First-principles data

| Crystal | Symmetry | Case | Method | Nearest-neighbour distance d<sub>NN</sub> of Mo (neighbour: O), charge +2 [Å] | Displacement of Mo from the lattice site in charge state +2 [Å] | Nearest-neighbour distance d<sub>NN</sub> of Mo (neighbour: O), charge +1 [Å] | Displacement of Mo from the lattice site in charge state +1 [Å] | Nearest-neighbour distance d<sub>NN</sub> of Mo (neighbour: O), charge 0 [Å] | Displacement of Mo from the lattice site in charge state 0 [Å] |
|---|---|---|---|---|---|---|---|---|---|
| PbZrO<sub>3</sub> | Pbam | Mo<sub>Zr</sub> | HSE | 1.80 | 0.08 | 1.80 | 0.05 | 1.95 | 0.07 |